DFT results

[WC] CaCd3O4 (No. 65), biaxial ε_∥ = -0.5%, (001) plane (remark: doubtful: the gap is so narrow that the bands may be crossed or inverted): theoretical minimum direct band gap = 0.143 eV
[HSE06] Ca2O5Sc2 (No. 123): crystallographic density D_x = 3.391 g/cm^3, avg. NN distance r_NN = 2.150 Å, a = 4.007 Å, lattice constant c = 7.625 Å, avg. 1NN shell distance (Ca site) = 2.791 Å
[r2SCAN+rVV10] Co5TaZn4 (No. 123): atomic volume = 12.3 Å^3/atom
[PET-MAD-S 1.6 (machine-learned potential)] CdMgTe4Zn2 (No. 38): Hill shear modulus = 18.28 GPa, Young's modulus (Voigt–Reuss–Hill average) = 47.82 GPa, Poisson's ratio (Voigt–Reuss–Hill average) = 0.308, polycrystalline longitudinal elastic wave velocity v_l = 3.577 km s⁻¹, transverse sound velocity v_t of the polycrystalline aggregate = 1.884 km s⁻¹, Debye temperature (elastic) = 198.9 K
[GGA-PBEsol] In2AgAu3Sn3 (P3m1) (remark: doubtful): density of states within about 0.2 eV of the Fermi energy = 0.296 states/eV per atom
[HSE06] BaZnBiH (P3m1) (remark: doubtful: it includes the strain energy of another functional's geometry): formation enthalpy = -0.67 eV/atom
[WC] Al2In (No. 164), -3% (0001) biaxial strain, out-of-plane dimension fixed: lowest Γ-point phonon frequency excluding acoustic modes (imaginary reported as negative) = 43.54 cm^-1
[r2SCAN+D3(BJ)] tetragonal CaTiO3 (I4/mcm), -0.75% uniaxial strain along [110] (remark: doubtful): electron effective mass m* = 0.84 mₑ